First-principles data

amorphous In-Ga-Zn-O (In:Ga:Zn = 1:3:6), Zn atom (bonded to 4 O at 1.97 to 2.11 Å), defect-free, quenched sample 4 by r²SCAN (remark: such values missed their lab check; a learned potential made the glass) => quadrupole coupling C_Q of ⁶⁷Zn 43.1 MHz, field-gradient asymmetry η 0.03
amorphous In-Ga-Zn-O (In:Ga:Zn = 3:1:1), Zn atom (bonded to 4 O; 3.42 Å from the defect) at an O vacancy holding one H (charge +1; as H on metal; the missing O was bonded to 2 In and 1 Zn; nearest metals In at 1.8 Å, Zn at 1.9 Å, In at 2.1 Å, In at 3.3 Å and Zn at 3.4 Å) by HSE06 on r2SCAN geometries (remark: such values missed their lab check; a learned potential made the glass; includes a lasting rearrangement of the glass) => quadrupole coupling C_Q of ⁶⁷Zn 31.1 MHz
amorphous Ga-Zn oxide (Ga:Zn = 1:1), Zn atom (bonded to 4 O at 1.92 to 2.05 Å) (the lower in coupling of 2 such), defect-free, quenched sample 1 by LAK on r2SCAN geometries (remark: such values missed their lab check; a learned potential made the glass) => quadrupole coupling C_Q of ⁶⁷Zn -19.8 MHz
amorphous In-Ga-Zn-O (In:Ga:Zn = 2:3:1), Zn atom (bonded to 4 O; 3.10 Å from the defect) at an O vacancy holding two H (charge 0; as two H on metals; the missing O was bonded to 1 In and 2 Ga; nearest metals Ga at 1.8 Å, In at 2.1 Å, Ga at 2.5 Å, Zn at 3.3 Å and Ga at 3.4 Å) by HSE06 on r2SCAN geometries (remark: such values missed their lab check; a learned potential made the glass) => quadrupole coupling C_Q of ⁶⁷Zn -24.6 MHz
amorphous InGaZnO4 (cooled at 3 K/ps), Zn atom (bonded to 5 O at 2.00 to 2.12 Å), defect-free, quenched sample 1 by r2SCAN with semicore states (remark: such values missed their lab check; a learned potential made the glass; the sign means little, as η is near 1) => quadrupole coupling C_Q of ⁶⁷Zn 14.2 MHz
amorphous In-Ga-Zn-O (In:Ga:Zn = 5:1:6), Zn atom (bonded to 3 O and 1 H; to 4 O without the defect; 1.72 Å from the defect) at an O vacancy holding two H (charge 0; as two H on metals; the missing O was bonded to 1 In, 1 Ga and 1 Zn; nearest metals Zn at 1.9 Å, Ga at 1.9 Å, In at 2.3 Å, Zn at 3.4 Å and Zn at 3.5 Å) by HSE06 on r2SCAN geometries (remark: such values missed their lab check; a learned potential made the glass) => quadrupole coupling C_Q of ⁶⁷Zn -25.5 MHz
amorphous In-Ga-Zn-O (In:Ga:Zn = 1:3:2), Zn atom (with a share of the trapped electrons; neighbours O at 1.98, 2.02 and 2.10 Å; nearest metal Ga at 2.47 Å; 1.61 Å from the defect) at an O vacancy holding one H (charge -1; as H on metal; the missing O was bonded to 1 Ga and 3 Zn; nearest metals Ga at 1.6 Å, Zn at 1.6 Å, Ga at 2.0 Å, Ga at 3.2 Å and Ga at 3.3 Å) by r²SCAN (remark: such values missed their lab check; a learned potential made the glass; it may ionize in a larger cell; metals trap two of the electrons, and in HSE06 such forms are almost never as stable as charge +1) => quadrupole coupling C_Q of ⁶⁷Zn 25.2 MHz, field-gradient asymmetry η 0.27
amorphous In-Zn oxide (In:Zn = 1:2), Zn atom (bonded to 4 O; 2.47 Å from the defect) at interstitial H (charge -1; as a hydroxyl; nearest metals Zn at 2.3 Å, Zn at 2.4 Å, Zn at 2.5 Å, In at 2.8 Å and Zn at 3.0 Å) by r²SCAN (remark: such values missed their lab check; a learned potential made the glass; metals trap two of the electrons, and in HSE06 such forms are almost never as stable as charge +1) => quadrupole coupling C_Q of ⁶⁷Zn 38.7 MHz, field-gradient asymmetry η 0.28
amorphous oxide of Ga and Zn in the atomic ratio 1:5, Zn atom (bonded to 4 O at 1.91 to 2.06 Å) (the lower in coupling of 2 such), defect-free, quenched sample 2 by HSE06 on r2SCAN geometries (remark: such values missed their lab check; a learned potential made the glass) => quadrupole coupling C_Q of ⁶⁷Zn -26.7 MHz
amorphous In-Ga-Zn-O (In:Ga:Zn = 3:1:2), Zn atom (bonded to 4 O at 1.93 to 2.00 Å), defect-free, quenched sample 1 by HSE06 on r2SCAN geometries (remark: such values missed their lab check; a learned potential made the glass) => quadrupole coupling C_Q of ⁶⁷Zn 21.9 MHz
amorphous In-Ga-Zn-O (In:Ga:Zn = 4:2:3), Zn atom (bonded to 4 O; 2.54 Å from the defect) at interstitial H (charge -1; as a hydroxyl; nearest metals Zn at 2.3 Å, Zn at 2.3 Å, Zn at 2.5 Å, In at 2.7 Å and In at 3.1 Å) by HSE06 on r2SCAN geometries (remark: such values missed their lab check; a learned potential made the glass; it may ionize in a larger cell; metals trap two of the electrons, and in HSE06 such forms are almost never as stable as charge +1; the sign means little, as η is near 1) => quadrupole coupling C_Q of ⁶⁷Zn -27.1 MHz
amorphous In-Ga-Zn oxide (In:Ga:Zn = 1:1:2), Zn atom (bonded to 4 O; 3.44 Å from the defect) at an O vacancy (charge 0; the missing O was bonded to 2 Ga and 1 Zn; nearest metals Ga at 1.5 Å, Ga at 1.8 Å, Ga at 3.2 Å, Zn at 3.3 Å and Zn at 3.4 Å) by r²SCAN (remark: such values missed their lab check; a learned potential made the glass; includes a lasting rearrangement of the glass) => quadrupole coupling C_Q of ⁶⁷Zn -17.9 MHz, field-gradient asymmetry η 0.44
amorphous oxide of Ga and Zn in the atomic ratio 5:1, Zn atom (bonded to 4 O; 3.64 Å from the defect) at an O vacancy holding one H (charge -1; as H on metal; the missing O was bonded to 3 Ga; nearest metals Ga at 1.3 Å, Ga at 2.0 Å, Ga at 2.4 Å, Ga at 3.0 Å and Ga at 3.5 Å) by r²SCAN (remark: such values missed their lab check; a learned potential made the glass; metals trap two of the electrons, and in HSE06 such forms are almost never as stable as charge +1) => quadrupole coupling C_Q of ⁶⁷Zn 38.2 MHz, field-gradient asymmetry η 0.58
amorphous In-Ga-Zn-O (In:Ga:Zn = 2:1:1), Zn atom (bonded to 3 O at 1.86 to 1.92 Å), defect-free, quenched sample 7 by LAK on r2SCAN geometries (remark: such values missed their lab check; a learned potential made the glass) => quadrupole coupling C_Q of ⁶⁷Zn 52.3 MHz
amorphous oxide of In and Zn in the atomic ratio 1:5, Zn atom (neighbours O at 1.90, 1.90 and 1.92 Å; nearest metal Zn at 2.91 Å; 2.17 Å from the defect) at an O vacancy (charge +2; the missing O was bonded to 2 In and 2 Zn; nearest metals In at 1.8 Å, Zn at 2.2 Å, Zn at 2.5 Å, In at 2.9 Å and Zn at 3.2 Å) by r²SCAN (remark: such values missed their lab check; a learned potential made the glass) => quadrupole coupling C_Q of ⁶⁷Zn 53.1 MHz, field-gradient asymmetry η 0.26
amorphous In-Ga-Zn-O (In:Ga:Zn = 2:1:2), Zn atom (bonded to 4 O; 3.17 Å from the defect) at an O vacancy (charge +2; the missing O was bonded to 2 In and 2 Zn; nearest metals Zn at 1.8 Å, In at 2.3 Å, Zn at 2.9 Å, In at 2.9 Å and Zn at 3.2 Å) by LAK on r2SCAN geometries (remark: such values missed their lab check; a learned potential made the glass) => quadrupole coupling C_Q of ⁶⁷Zn 13.9 MHz
amorphous oxide of In and Zn in the atomic ratio 1:1, Zn atom (bonded to 5 O; 2.58 Å from the defect) at interstitial H (charge -1; as a hydroxyl; nearest metals Zn at 2.5 Å, Zn at 2.5 Å, Zn at 2.6 Å, In at 2.6 Å and In at 2.6 Å) by HSE06 on r2SCAN geometries (remark: such values missed their lab check; a learned potential made the glass; metals trap two of the electrons, and in HSE06 such forms are almost never as stable as charge +1) => quadrupole coupling C_Q of ⁶⁷Zn -10.5 MHz
amorphous oxide of In and Zn in the atomic ratio 1:3, Zn atom (bonded to 4 O; 3.30 Å from the defect) at interstitial H (charge -1; as a hydroxyl; nearest metals Zn at 2.2 Å, Zn at 2.3 Å, Zn at 2.4 Å, Zn at 2.6 Å and In at 2.8 Å) by LAK on r2SCAN geometries (remark: such values missed their lab check; a learned potential made the glass; it may ionize in a larger cell; metals trap two of the electrons, and in HSE06 such forms are almost never as stable as charge +1) => quadrupole coupling C_Q of ⁶⁷Zn -24.6 MHz
amorphous In-Ga-Zn-O (In:Ga:Zn = 1:2:1), Zn atom (bonded to 4 O; 3.83 Å from the defect) at an O vacancy holding one H (charge -1; as H on metal; the missing O was bonded to 3 Ga; nearest metals In at 1.6 Å, Zn at 1.7 Å, In at 2.6 Å, Ga at 2.7 Å and Zn at 3.9 Å) by HSE06 on r2SCAN geometries (remark: such values missed their lab check; a learned potential made the glass; metals trap two of the electrons, and in HSE06 such forms are almost never as stable as charge +1) => quadrupole coupling C_Q of ⁶⁷Zn -28.6 MHz
amorphous In-Ga-Zn-O (In:Ga:Zn = 3:2:1), Zn atom (bonded to 4 O; 3.84 Å from the defect) at an O vacancy holding one H (charge +1; as H on metal; the missing O was bonded to 2 In and 2 Ga; nearest metals Ga at 2.1 Å, In at 2.2 Å, In at 2.2 Å, Ga at 2.4 Å and In at 3.5 Å) by LAK on r2SCAN geometries (remark: such values missed their lab check; a learned potential made the glass) => quadrupole coupling C_Q of ⁶⁷Zn 18.8 MHz
amorphous oxide of In and Zn in the atomic ratio 2:1, Zn atom (bonded to 4 O; 3.46 Å from the defect) at an O vacancy holding two H (charge 0; as two H on metals; the missing O was bonded to 2 In and 2 Zn; nearest metals In at 2.1 Å, Zn at 2.2 Å, Zn at 2.3 Å, In at 2.3 Å and Zn at 3.3 Å) by LAK on r2SCAN geometries (remark: such values missed their lab check; a learned potential made the glass) => quadrupole coupling C_Q of ⁶⁷Zn 39.1 MHz
amorphous In-Ga-Zn-O (In:Ga:Zn = 2:2:1), Zn atom (bonded to 4 O at 1.87 to 2.03 Å), defect-free, quenched sample 1 by HSE06 on r2SCAN geometries (remark: such values missed their lab check; a learned potential made the glass) => quadrupole coupling C_Q of ⁶⁷Zn -30.3 MHz
amorphous In-Ga-Zn oxide (In:Ga:Zn = 2:1:3), Zn atom (bonded to 4 O; 3.58 Å from the defect) at an O vacancy holding one H (charge -1; as H on metal; the missing O was bonded to 1 In and 2 Zn; nearest metals Zn at 1.9 Å, Zn at 2.2 Å, In at 2.4 Å, In at 2.8 Å and Zn at 3.1 Å) by r²SCAN (remark: such values missed their lab check; a learned potential made the glass; it may ionize in a larger cell; metals trap two of the electrons, and in HSE06 such forms are almost never as stable as charge +1) => quadrupole coupling C_Q of ⁶⁷Zn -24.1 MHz, field-gradient asymmetry η 0.76
amorphous In-Ga-Zn-O (In:Ga:Zn = 1:1:4), Zn atom (bonded to 4 O at 1.90 to 2.07 Å), defect-free, quenched sample 4 by r²SCAN (remark: such values missed their lab check; a learned potential made the glass) => quadrupole coupling C_Q of ⁶⁷Zn -24.4 MHz, field-gradient asymmetry η 0.82